Task: estimate the r2SCAN result for monoclinic Pt<sub>2</sub>Ag<sub>3</sub>Au<sub>4</sub> [#12].
Answer: stiffness coefficient c<sub>46</sub> 0.9 GPa

Task: estimate the r2SCAN result for hexagonal Sc<sub>2</sub>AlN [#194].
Answer: stiffness coefficient c<sub>11</sub> 223 GPa, stiffness coefficient c<sub>12</sub> 60.8 GPa, stiffness coefficient c<sub>13</sub> 53.1 GPa, stiffness coefficient c<sub>33</sub> 240 GPa and stiffness coefficient c<sub>44</sub> 81.3 GPa

Task: estimate the r2SCAN result for orthorhombic SrCo<sub>2</sub>AsN [#63].
Answer: stiffness coefficient c<sub>44</sub> 57.4 GPa, stiffness coefficient c<sub>55</sub> 79.9 GPa and stiffness coefficient c<sub>66</sub> 65.4 GPa

Task: estimate the r2SCAN result for Ba2Au3Ga [Pmm2].
Answer: stiffness coefficient c<sub>11</sub> 52.4 GPa, stiffness coefficient c<sub>12</sub> 35.7 GPa, stiffness coefficient c<sub>13</sub> 32.9 GPa, stiffness coefficient c<sub>22</sub> 87.9 GPa, stiffness coefficient c<sub>23</sub> 51.5 GPa and stiffness coefficient c<sub>33</sub> 88.3 GPa